First-principles data

compound	symmetry	system	method	remark	result
C2 Si1 Ti3	P6₃/mmc, hexagonal	Al interstitial migration	DFT (r2SCAN)	not checked against measurements; a lower, disordered structure isn't counted	activation energy for migration within the (001) plane 0.11 eV; upper limit on the migration energy for diffusion in all three dimensions 7.99 eV; highest saddle-point energy along the Al diffusion path relative to bulk Al 1.54 eV
Ta2C	P-3m1	Co migration by the vacancy mechanism, on Ta's site, paired with a vacancy of Ta	PBEsol on r2SCAN geometries	not checked against measurements; activation energies built on it missed their lab check	activation energy for migration within the (001) plane 2.99 eV; upper limit on the migration energy for diffusion in all three dimensions 4.53 eV; E_saddle,max (solute hops) − E_min (solute–vacancy pair) 2.68 eV
titanium nitride (TiN)	Fm3̄m, cubic	W interstitial migration	RPBE on r2SCAN geometries	not checked against measurements	migration barrier in all three dimensions 1.24 eV; highest saddle-point energy along the W diffusion path relative to bulk W 12.11 eV
Ti-Al compound TiAl₃	I4/mmm, tetragonal	Ni diffusion via vacancies, on Al's site, paired with a vacancy of Al	DFT (r2SCAN)	not checked against measurements; activation energies built on it missed their lab check	activation energy for migration within the (001) plane 1.44 eV; upper limit on the migration energy for diffusion in all three dimensions 1.72 eV; E_saddle,max (solute hops) − E_min (solute–vacancy pair) 1.44 eV
diffusion of the Ni self-interstitial along the coincidence interface of NiAl(110) with Ru(0001)	-	matched at 8:15 surface cells, rotated by 30°, Ru strained by -0.2% and -2.2%	DFT (PBEsol)	the same calculation in r2SCAN missed its lab check; an idealized interface; may depend on the cell's width	energy barrier to migration along [11̄0] 1.44 eV
ferroelectric orthorhombic HfO₂	-	Ru interstitial migration, path: the lowest for long-range travel along one line, charge +1	hybrid DFT (HSE06)	not checked against measurements	migration energy 2.60 eV
tantalum nitride (Ta₅N₆)	P6₃/mcm, hexagonal	Cu interstitial migration	HSE06 on r2SCAN geometries	not checked against measurements; a hybrid on so coarse a k-mesh is unreliable in a metal	activation energy for migration within the (001) plane 3.24 eV
Mo	Im3̄m, cubic	Ni diffusion via vacancies, on Mo's site, paired with a vacancy of Mo	PBEsol on r2SCAN geometries	not checked against measurements	migration barrier in all three dimensions 1.07 eV; E_saddle,max (solute hops) − E_min (solute–vacancy pair) 0.63 eV; impurity–vacancy binding energy (positive if attractive) 0.24 eV
W	Pm3̄n, cubic	Al diffusion via vacancies, on W's site, paired with a vacancy of W	DFT (r2SCAN)	not checked against measurements	activation energy for migration in the [010] direction 2.90 eV; upper limit on the migration energy for diffusion in all three dimensions 2.91 eV; E_saddle,max (solute hops) − E_min (solute–vacancy pair) 2.43 eV; impurity–vacancy binding energy (positive if attractive) 0.09 eV
Ca atom adsorbed on Ca/Si-terminated CaSi₂(101̄1) (R3̄m phase)	-	ideal cut, lowest-energy termination	DFT (PBEsol)	the same calculation in r2SCAN missed its lab check on pure metals' adatoms; uses lower magnetic states in which it wasn't relaxed; this ideal face wouldn't be stable in equilibrium	migration energy barrier in the [010] direction 1.08 eV; Arrhenius activation energy for diffusion (formation + migration) in direction [010], stoichiometric material at 300 °C 1.77 eV
Os-Al compound Os₂Al₃	I4/mmm, tetragonal	substitutional Al on the Os sublattice paired with a single Os vacancy	DFT (r2SCAN)	this method missed its lab check on diffusion in compounds; uses lower magnetic states in which it wasn't relaxed	in-plane migration energy Em (⊥ c) 2.28 eV; Q⊥c (formation plus migration), stoichiometric crystal at 300 °C 5.15 eV; migration energy in the basal plane, referenced to the lowest-energy metastable state on the migration path 2.06 eV
the Si adatom on Hf-terminated CuAl2-type Hf2Si(110)	-	top atoms shifted to the lowest form found in the cut's own cell	RPBE	the same calculation in r2SCAN missed its lab check on pure metals' adatoms; this form of the face wouldn't be stable in equilibrium; the path runs obliquely to this direction	migration energy barrier in the [11̄1̄] direction 0.90 eV; Arrhenius activation energy for diffusion (formation + migration) in direction [11̄1̄], stoichiometric material at 300 °C 1.09 eV; migration barrier across [11̄1̄] 0.90 eV; Arrhenius activation energy for diffusion (formation + migration) at right angles to [11̄1̄], stoichiometric material at 300 °C 1.09 eV